- BeZnS2 in P-4m2, +0.5% uniaxial strain along [100]: GGA-PBE (remark: doubtful) effective mass of electrons 0.43 m_e
- YTlS$_{2}$ in R$\bar{3}$m: rVV10 effective mass of electrons 1.06 m_e